## the reaction MoF5(g) + 13/2 Si2Cl6(g) → MoSi2(s) + 39/4 SiCl4(g) + 5/4 SiF4(g)
rev-vdW-DF2 results
remark: this method missed its lab check, putting depositions too far uphill
electronic reaction energy: -7.55 eV
reaction free energy with each gas at 1 bar (200 °C): -9.11 eV
reaction free energy with each gas at 1 bar (300 °C): -9.39 eV
reaction free energy with each gas at 1 bar (400 °C): -9.65 eV

## OH-terminated amorphous SiO2 (4.1 OH nm⁻²), band of the Si-O stretch of OH bonded to Si (the lower in wavenumber of 2 such; one mode per cell) at the reacting site after the step O-H* + O-MoOCl3* → (O)2MoOCl2* + HCl (earlier: MoOCl4 binds at O-H and loses Cl as HCl), 1.5 nm² cell
PBEsol results
remark: not checked against measurements; one small patch, and a learned potential made the glass; another conformer than in r2SCAN+rVV10; the product may have lower forms; rough, from few k-points
infrared intensity (per cell, summed over both in-plane directions): 840 km/mol

## amorphous Al2O3 (bare surface), etch step *AlF + HF(g) → *AlF-F + H (on 1 O) (HF splitting its H-F bond; once the site has reacted with 1 HF), at a site with one Al that starts bonded to F at 1.66, O at 1.71, O at 1.79 and O at 1.83 Å, 1.11 nm² cell
HSE06-D3(BJ)//r²SCAN+rVV10 results
remark: not checked against measurements; one patch of a glass that a learned potential made
adsorption energy before reaction (negative if bound): -0.84 eV
reaction energy (from the separated reactants to the product): -1.10 eV

## monoclinic hafnium oxide in P21/c, no. 14, fluorine replacing oxygen paired with titanium replacing hafnium, charge 0, spin 1/2, on the O site with 3 Hf at a mean 2.08 Å, about C1 symmetry, nucleus: O with 1 Ti at 2.00 Å and 2 Hf at 2.04 to 2.11 Å, 2.0 Å from the atom with the most spin
HSE06 results
isotropic ¹⁷O hyperfine coupling a: 4.63 MHz
axial ¹⁷O hyperfine coupling b (A∥ = a + 2b): -1.14 MHz
quadrupole coupling eQVzz/h of ¹⁷O: -1.00 MHz
field-gradient asymmetry η: 0.59
net spin on the atom (in its Voronoi cell): 0.005 electrons
net s spin on the atom (in its PAW sphere): -0.001 electrons

## 4H-silicon carbide, arsenic replacing silicon paired with chlorine replacing carbon, 4H polytype, charge -1, spin 1/2, on the hexagonal site of C and the hexagonal site of Si, about C1 symmetry, nucleus: C with 4 Si at 1.87 to 1.89 Å, 4.41 Å from the atom with the most spin
HSE06 results
principal ¹³C hyperfine value (smallest in size): 25.8 MHz
principal ¹³C hyperfine value (middle in size): 25.8 MHz
principal ¹³C hyperfine value (largest in size): 29.4 MHz
core-polarization part of the isotropic ¹³C hyperfine coupling: -0.56 MHz

## iridium monosilicide (IrSi) in Pnma, no. 62, diffusion of interstitial indium, axes b < a < c
PBEsol on r²SCAN geometries results
remark: not checked against measurements
migration barrier (along [010]): 1.96 eV
migration barrier (in all three dimensions): 2.70 eV
solution energy at the highest saddle (against bulk In): 5.00 eV

## CH3OH* → CH3* + OH* on aluminum-terminated D0₂₃-phase ZrAl3(110)
harmonic transition-state theory on r²SCAN+rVV10//rev-vdW-DF2 results
remark: the same calculation in rev-vdW-DF2 missed its lab check on barriers; a lower path, on which other bonds change too, may exist
log10 of the forward rate constant in s⁻¹ (200 °C): -0.4
log10 of the forward rate constant in s⁻¹ (300 °C): 2.0
log10 of the forward rate constant in s⁻¹ (400 °C): 3.6
log10 of the backward rate constant in s⁻¹ (300 °C, per site at unit coverages): -15.6
log10 of the reaction probability per collision from the gas (300 °C): -7.0

## gallium nitride (GaN) in F-43m, no. 216, in tension along [100], other stresses relaxed
r2SCAN results
remark: on a k-mesh that may miss the band edges; past the first instability in r2SCAN
calculated band gap (at 35% tensile strain): 0.00 eV
calculated band gap (at 37.5% tensile strain): 0.00 eV
calculated band gap (at 40% tensile strain): 0.00 eV
calculated band gap (at 42.5% tensile strain): 0.00 eV
calculated band gap (at 45% tensile strain): 0.00 eV
calculated band gap (at 47.5% tensile strain): 0.00 eV

## WSe2 monolayer, one impact of a neutral 25 eV H atom, incident along the normal, aimed at a point 0.1 Å from the highest W atom, on a line that passes 1.84 Å from Se at the top and 1.87 Å from Se at the top, slab at 0 K
r²SCAN molecular dynamics results
remark: not checked against measurements; one trajectory, not a mean
number of the slab's bonds left broken: 0.00

## bixbyite In2O3 in Ia-3, Mo on In's site, charge +2, spin 1/2, on the In site with 6 O at a mean 2.19 Å, about C2 symmetry, nucleus: In with 6 O at 2.11 to 2.29 Å, 3.39 Å from the atom with the most spin, mean of 2 alike
HSE06 results
remark: the isotropic part lacks core polarization
principal ¹¹⁵In hyperfine value (smallest in size): 195 MHz
principal ¹¹⁵In hyperfine value (middle in size): 195 MHz
principal ¹¹⁵In hyperfine value (largest in size): 210 MHz

## elementary step Al(CH3)2Cl* → Al(CH3)2* + Cl* on the Al termination of Al3Ta(110) at 15.1 nm⁻² F precoverage, 1.4 nm² cell
harmonic transition-state theory on optB88-vdW//rev-vdW-DF2 results
remark: the same calculation in rev-vdW-DF2 missed its lab check on clean surfaces' barriers; the surface itself rearranges; the layer rearranges into a lower form than its reference; the layer has a lower arrangement that the search missed; counts from the reactant's rearranged layer; the search may have missed a lower arrangement of the layer; may include a further rebuilding of the surface; may be too fast, as any rise to the separated fragments isn't counted
log10 of the forward rate constant in s⁻¹ (200 °C): 12.3
log10 of the forward rate constant in s⁻¹ (300 °C): 12.4
log10 of the forward rate constant in s⁻¹ (400 °C): 12.4

## amorphous InGaZnO4, O atom (of a hydroxyl; neighbours In at 2.10 Å (which has 6 O), In at 2.14 Å (5 O); H at 0.995 Å; 1.0 Å from the defect) at interstitial H (charge +1; as a hydroxyl; nearest metals Zn at 2.6 Å, In at 2.6 Å, Ga at 2.6 Å, In at 2.7 Å and Zn at 2.8 Å)
r²SCAN with half a core hole results
remark: such values missed their lab check; a learned potential made the glass; includes a lasting rearrangement of the glass
shift of the onset of the O K-edge absorption (relative to the same atom without the defect): 1.32 eV
shift of the centroid of the O K-edge absorption (relative to the same atom without the defect): 1.38 eV

## MoH2Cp2 adsorbed on Mo(110)
RPBE//rev-vdW-DF2 results
remark: the same calculation in rev-vdW-DF2 missed its lab check on binding energies; an adsorbate's ring lies on the surface, and has nearly left its metal; some starts fell apart, so it may be short-lived
harmonic free energy of adsorption at 10 Pa (200 °C): -1.13 eV
harmonic free energy of adsorption at 10 Pa (300 °C): -0.85 eV
harmonic free energy of adsorption at 10 Pa (400 °C): -0.58 eV

## an intermediate of the gas-phase ligand exchange ScCp2Cl + AlCl3 → ScCpCl2 + AlCpCl2, singlet, with both the old and the new bonds
PBE0-D3(BJ)//ωB97X-D3(BJ) results
remark: not checked against measurements
enthalpy at 298 K relative to the separated reactants: -85.6 kJ/mol

## a single Sn adatom on Fe(100)
RPBE results
remark: the same calculation in r2SCAN+rVV10 missed its lab check on metal adatoms
adsorption energy from the free atom (negative if bound): -3.672 eV

## non-crystalline In-Zn oxide of metal composition In:Zn = 5:1, O atom (bonded to 4 In; 3.44 Å from the defect) at interstitial H (charge -1; as a hydroxyl; nearest metals Zn at 2.6 Å, In at 2.6 Å, In at 2.7 Å, In at 2.8 Å and In at 2.8 Å)
HSE06 on r²SCAN geometries results
remark: such values missed their lab check; a learned potential made the glass; it may ionize in a larger cell; metals trap two of the electrons, and in HSE06 such forms are almost never as stable as charge +1; includes a lasting rearrangement of the glass
quadrupole coupling C_Q of ¹⁷O: -4.24 MHz

## gas-phase ligand exchange Ta(N(CH3)2)5 + AlH(CH3)2 → TaH(N(CH3)2)4 + Al(N(CH3)2)(CH3)2
transition-state theory with Eckart tunneling on ωB97M-V//ωB97X-D3(BJ) results
remark: not checked against measurements; in ωB97M-V at 300 °C it's limited by collisions, so only an upper bound; overstated, as the saddle lies below the reactants
log10 of the rate constant in cm³ molecule⁻¹ s⁻¹ (100 °C, high-pressure limit): -9.5
log10 of the rate constant in cm³ molecule⁻¹ s⁻¹ (200 °C, high-pressure limit): -9.5
log10 of the rate constant in cm³ molecule⁻¹ s⁻¹ (300 °C, high-pressure limit): -9.4
log10 of the rate constant in cm³ molecule⁻¹ s⁻¹ (400 °C, high-pressure limit): -9.4

## Rh(acac)(cod) adsorbed on Rh(211) precovered with 5.6 Al per nm², 1.78 nm² cell, acac: acetylacetonate, cod: 1,5-cyclooctadiene
optB88-vdW//rev-vdW-DF2 results
remark: the same calculation in rev-vdW-DF2 missed its lab check on clean surfaces; it may split as it lands
adsorption energy (negative if bound): -3.40 eV

## osmium (Os) in P63/mmc, no. 194, in shear on (0001) along [1-100], other stresses relaxed
PBEsol results
remark: not checked against measurements
engineering shear strain at the peak stress: 12.2 %

## monoclinic gallium oxide, carbon replacing oxygen paired with germanium replacing gallium, charge 0, spin 1/2, on the Ga site with 4 O at a mean 1.84 Å and the O site with 3 Ga at a mean 1.87 Å, about C1 symmetry, nucleus: O with 1 Ge at 1.79 Å and 2 Ga at 1.98 to 2.03 Å, 2.97 Å from the atom with the most spin
PBEsol on HSE06 geometries results
isotropic ¹⁷O hyperfine coupling a: -7.22 MHz
axial ¹⁷O hyperfine coupling b (A∥ = a + 2b): -3.49 MHz
net spin on the atom (in its Voronoi cell): 0.020 electrons

## adsorbed CH3CH(CH3)OH → adsorbed CH3CH(CH2)OH + adsorbed H on Ru(0001) bearing 1.9 adsorbed chd per nm², 1.59 nm² cell, chd: 1,3-cyclohexadiene
harmonic transition-state theory on RPBE//rev-vdW-DF2 results
remark: may be too fast, as any rise to the separated fragments isn't counted; the reactant is unbound in this method, so this means little
log10 of the forward rate constant in s⁻¹ (200 °C): 2.1
log10 of the forward rate constant in s⁻¹ (300 °C): 3.9
log10 of the forward rate constant in s⁻¹ (400 °C): 5.1

## aluminum nitride (AlN), calcium replacing aluminum paired with titanium replacing aluminum, charge +1, spin 1/2, about C1 symmetry, nucleus: Al with 4 N at 1.85 to 1.90 Å, 1.9 Å from the atom with the most spin, the higher in isotropic coupling's size of 2 such
HSE06 results
remark: the isotropic part lacks core polarization
isotropic ²⁷Al hyperfine coupling a: -28.6 MHz
axial ²⁷Al hyperfine coupling b (A∥ = a + 2b): 0.87 MHz

## pristine Ir(111), N atom (in C6H18N3Ti; bonded to 2 C and Ti) of the adsorbed product of the step Ti(NMe2)4 → Ti(NMe2)3* + NMe2*, coverage 0.98 per nm²
r²SCAN+rVV10 results
remark: the product may have lower forms
shortest bond length N-C: 1.44 Å
longest bond length N-C: 1.45 Å
bond length N-Ti: 1.92 Å
height above the adsorbate-free surface's top heavy atom: 3.7 Å

## zinc-blende GaP in F-43m, N on P's site next to S on P's site, charge 0, spin 1/2, about Cs symmetry, nucleus: Ga with 1 N at 2.05 Å, 2 P at 2.43 to 2.44 Å and 1 S at 2.59 Å, with the most spin
DD-PBE0 on HSE06 geometries results
remark: this charge is never the stable one; the isotropic part lacks core polarization
isotropic ⁶⁹Ga hyperfine coupling a: 1980 MHz
axial ⁶⁹Ga hyperfine coupling b (A∥ = a + 2b): 15.2 MHz

## bare Ni(111), ordered monolayer of the phosphonic acid C8H19O3P (R-PO(OH)2 → RPO3H* + ½ H2, R = octyl), 4.81 molecules per nm², 1 per cell
r²SCAN+rVV10 on rev-vdW-DF2 geometries results
remark: not checked against measurements
reaction energy per molecule (from the uncoated surface and the gas, negative if favourable): -2.46 eV
work function of the uncoated surface: 5.02 eV